First-principles data

Cs2Ag2CaCl6 (space group C2/m) | r2SCAN+rVV10 | electron DOS effective mass: 0.49 m_e | N_c at 300 K: 8.5e+18 cm^-3 | energy separation to the next conduction band: 1.29 eV | m_h: 2.0 m_e | m_dh*: 2.5 m_e | VB effective density of states at 300 K: 9.9e+19 cm^-3